Simulation summary

Within r2SCAN+U, AgMnO2 in No. 63 is found to have a net magnetization of 0.00 μ_B/atom.
BaAg3In2 in P6/mmm was studied in r2SCAN, where its unscreened plasma frequency equals 4.72 eV, its Fermi velocity v_F (rms) equals 5.93 ×10⁵ m/s, its resistivity–mean free path product (ρλ) equals 14.9 ×10⁻¹⁶ Ω m², its minimum unscreened plasma frequency equals 4.07 eV, its largest intraband plasma frequency equals 5.80 eV and its resistivity–mean free path product along the best axis equals 11.3 ×10⁻¹⁶ Ω m².
Within r2SCAN, ordered SrCu2Sn0.5Ge1.5 in No. 115 is found to have a DOS at E_F with SOC of 0.37 per eV per atom.
Within r2SCAN+rVV10 shifted to the HSE06 gap, Ag2Br5KNa2 in No. 12 is found to have a static refractive index n(0) of 1.86, a high-frequency dielectric constant ε_∞ of 3.45, a real refractive index (589 nm) of 1.90, an optical anisotropy Δn in the long-wavelength limit of 0.022, a birefringence at 589 nm of 0.025 and an Abbe number V_d of 29.
Within HSE06, Cr2TcAsO6 in P1 is found to have a calculated E_g (direct) of 2.03 eV.
Within r2SCAN, Au3Sr2 in No. 71 is found to have an unscreened Drude plasma energy of 4.73 eV, a lowest bare plasma energy over all polarisations of 4.09 eV, a lowest plasmon energy of 7.79 eV, a −ε′/ε″ (633 nm) of 0.62, a solar-weighted absorptance of an optically thick sample of 41 % and a daylight transmittance of a 10 nm film of 44 %.
KNa2O2Pt in No. 58 was studied in HSE06, where its calculated E_g (direct) equals 1.73 eV.
Within r2SCAN, BaHg6K in No. 187 is found to have a λ at the reflectance dip of 550 nm and a minimum reflectance of the dip of 20 %.
Within r2SCAN+rVV10, diarsenic trisulfide in No. 62 is found to have an electron effective mass of 0.37 m_0.
Within HSE06, CrH2O6Pu in No. 2 is found to have a calculated E_g (direct) of 1.39 eV.
AuBi2Sb2Sr4 in No. 12 was studied in r2SCAN+rVV10, where its electronic density of states at the Fermi level N(E_F) equals 0.085 per eV per atom.
Within r2SCAN, Ge3Y5 in No. 140 is found to have a net magnetization of 0.11 μ_B/atom.
Ca2Ir2Zn3Sn in Cm was studied in r2SCAN, where its calculated band gap including spin-orbit coupling equals 0.00 eV.
Within r2SCAN, AgInMg2 in No. 123 is found to have an unscreened plasma frequency of 7.81 eV, a Fermi velocity v_F (rms) of 12.4 ×10⁵ m/s, a resistivity–mean free path product (ρλ) of 10.6 ×10⁻¹⁶ Ω m², a minimum unscreened plasma frequency of 7.77 eV, a largest intraband plasma frequency of 7.82 eV and a resistivity–mean free path product along the best axis of 10.4 ×10⁻¹⁶ Ω m².
Within r2SCAN, B4BaFe4 in No. 86 is found to have a volume of 11.7 Å3/atom.
Within r2SCAN, Al6Fe6La in No. 71 is found to have a formation enthalpy of -0.26 eV atom⁻¹.
Within r2SCAN+rVV10, ClH2LuO2 in No. 62 is found to have an E_above_hull of 0.0 meV per atom, an atomisation energy per atom of 5.03 eV atom⁻¹ and a crystallographic density D_x of 6.03 g/cm3.
Within r2SCAN, Al2Ga7 in No. 162 is found to have an unscreened plasma frequency of 10.82 eV, a Fermi velocity v_F (rms) of 14.4 ×10⁵ m/s, a resistivity–mean free path product (ρλ) of 6.31 ×10⁻¹⁶ Ω m², a minimum unscreened plasma frequency of 10.80 eV, a largest intraband plasma frequency of 10.84 eV and a resistivity–mean free path product along the best axis of 6.30 ×10⁻¹⁶ Ω m².
Within r2SCAN, MgMnS4Zn2 in No. 121 is found to have a formation enthalpy of -1.16 eV atom⁻¹.
Al8Ca3Y in No. 156 was studied in r2SCAN, where its elastic tensor component C11 equals 138 GPa, its elastic tensor component C12 equals 32.3 GPa, its elastic tensor component C13 equals 34.6 GPa, its elastic tensor component C33 equals 114 GPa, its elastic tensor component C44 equals 49.2 GPa and its elastic tensor component C14 equals 0.1 GPa.
Tl5BiF8 in R-3m was studied in r2SCAN, where its electron effective mass equals 1.20 m_0.
Mn4CrSe8 in R-3m was studied in r2SCAN, where its Mn 3d PDOS at E_F (states/eV/Mn atom) equals 0.24, its Cr 3d PDOS at E_F (states/eV/Cr atom) equals 0.35 and its Se 4p PDOS at E_F (states/eV/Se atom) equals 0.29.
Ga7Zn3 in No. 12 was studied in r2SCAN, where its hyperbolic window width equals 0.00 eV and its average interband contribution to Im(ε) in the 800–2500 nm range equals 60.
PrNiSi2 in Cmcm was studied in r2SCAN, where its lightness (L*) equals 75, its colour parameter a* equals 2, its color parameter b* equals 2 and its CIELAB chroma C* equals 3.